Within DFT (PBEsol), neutral antisite Zn on the Co sublattice in Sc4CoZnGa2 intermetallic (space group R-3m) (32-atom supercell) is found to have a density of states N(E) averaged over approximately EF ± 0.4 eV of 0.566 states/eV per atom, a spin polarisation near the Fermi level of 5.97 %, a net spin magnetic moment per cell of 1.312 μB and a largest on-site spin moment of 0.806 μB.
Neutral antisite Pt on the Pd sublattice in PtPdAl intermetallic (space group Pnma) (24-atom supercell, elemental reference states) was studied in DFT (r2SCAN), where its E_form equals -0.08 eV.
Pt substituting for Cu in NiAs-type SnCu (space group P63/mmc) (1 in 16) was studied in hybrid DFT (HSE06), where its density of states N(E) averaged over approximately EF ± 0.4 eV equals 0.268 states/eV per atom.
A neutral interstitial H atom in cesium manganese vanadium chloride CsMnVCl6 (space group P312) (27-atom supercell, elemental reference states) was studied in GAM (remark: doubtful: it includes the strain energy of another functional's geometry), where its E_form equals 0.46 eV.